* chalcopyrite CuGaTe2, under uniaxial strain of +1.5% in the [001] direction, other dimensions fixed: GGA-PBEsol elastic strain energy 1.462 meV/atom, stress along the uniaxial loading direction (positive for tension) 1.159 GPa
* orthorhombic ordered K0.5Li0.5CuBr2 (I222, #23): HSE calculated VBM–CBM gap 3.4 eV